Calculated properties

1. Zn_Hf near the a-HfO2/a-InGaZnO4 interface, a-HfO2 side, 1.3 Å from interface 2, site with 6 O nearest neighbors: HSE06 (remark: one site in one model; shallow levels aren't counted; includes a wider rearrangement of the stack) equilibrium charge state for E_F = E_VBM of a-InGaZnO4 2 e, equilibrium defect charge in the n-type limit, E_F = E_C of amorphous InGaZnO4 -2 e
2. N_O near the a-SiO2/a-InGaZnO4 interface, in the amorphous InGaZnO4, 3.0 Å away from interface 1: HSE06 (remark: one site in one model; shallow levels aren't counted; includes a wider rearrangement of the stack; a more oxidized form may be more stable) equilibrium charge state for E_F = E_VBM of a-InGaZnO4 5 e, equilibrium defect charge in the n-type limit, E_F = E_C of amorphous InGaZnO4 -1 e